| Formula | Symmetry | System | Theory | Result |
|---|---|---|---|---|
| W3MoS4Se4 | Cm | -1.6% biaxial strain in the (100) plane | GFN1-xTB (tight binding) | E(ε) − E(0) 6.197 meV per atom; ⟨σ<sub>∥</sub>⟩ (tension positive) -3.527 GPa |
| WSSe | - | ultrathin sheet, -1.5% in-plane biaxial strain | DFT-PBE | E(ε) − E(0) 7.030 meV per atom; avg. in-plane σ<sub>2D</sub> (tension > 0) -2.486 N/m |
| K4SbTaO6 | P3 | -4.5% uniaxial strain along [0001] | DFT-r2SCAN | E(ε) − E(0) 15.94 meV per atom; uniaxial normal stress (compression negative) -6.975 GPa |
| trigonal ordered Cd<sub>0.5</sub>Zn<sub>0.5</sub>S<sub>0.5</sub>Se<sub>0.5</sub> | P3m1 | (0001) in-plane biaxial strain of +2%, no out-of-plane cell relaxation | DFT-PBE | E(ε) − E(0) 6.550 meV per atom; ⟨σ<sub>∥</sub>⟩ (tension positive) 2.273 GPa |
| trigonal ordered Ga<sub>0.5</sub>Al<sub>0.5</sub>N | P3m1 | (11-20) in-plane biaxial strain of +1% | DFT-PBE | E(ε) − E(0) 2.434 meV per atom; ⟨σ<sub>∥</sub>⟩ (tension positive) 3.784 GPa |
| GeSi2O6 | C222 | -0.75% uniaxial strain along [001] | PET-OMAD-S (machine-learned potential) | E(ε) − E(0) 0.191 meV per atom; uniaxial normal stress (compression negative) -0.561 GPa |
| orthorhombic tridymite (silica) | C222<sub>1</sub> | uniaxial strain ε = -1% along [010] | DFT (LDA) | E(ε) − E(0) 0.311 meV per atom; uniaxial normal stress (compression negative) -0.757 GPa |
| orthorhombic Li<sub>2</sub>CoCl<sub>4</sub> | Cmmm | uniaxial strain ε = +0.5% along [010] | SevenNet-l3i5 (machine-learned potential) | E(ε) − E(0) 0.038 meV per atom; uniaxial normal stress (compression negative) 0.127 GPa |
| rhombohedral ordered AlP<sub>0.2</sub>As<sub>0.8</sub> | R3m | (0001) in-plane biaxial strain of +1% | DFT-PBE | E(ε) − E(0) 2.171 meV per atom; ⟨σ<sub>∥</sub>⟩ (tension positive) 1.530 GPa |
| trigonal ordered Sc<sub>0.25</sub>Ga<sub>0.25</sub>Al<sub>0.5</sub>N | P3m1 | (0001) in-plane biaxial strain of +1.5%, no out-of-plane cell relaxation | DFT-PBEsol | E(ε) − E(0) 6.505 meV per atom; ⟨σ<sub>∥</sub>⟩ (tension positive) 6.030 GPa |
| tetragonal ordered Sc<sub>0.4</sub>In<sub>0.2</sub>Al<sub>0.4</sub>N | I4/mmm | uniaxial strain ε = +2% along [001] | MACE-MPA-0+D3(BJ) (machine-learned potential) | E(ε) − E(0) 3.826 meV per atom; uniaxial normal stress (compression negative) 5.430 GPa |
| tetragonal ordered HgS<sub>0.5</sub>Te<sub>0.5</sub> | P-4m2 | uniaxial strain ε = +1% along [001] | r2SCAN+rVV10 | E(ε) − E(0) 0.200 meV per atom; uniaxial normal stress (compression negative) 0.218 GPa |